With AM05, we obtain for MgCo₅ (P6̄2m) a density of states within about 0.2 eV of the Fermi level of 1.033 states/eV per atom, a spin polarisation near the Fermi level of -66.03 % and a largest spin moment on one atom of 1.490 μB.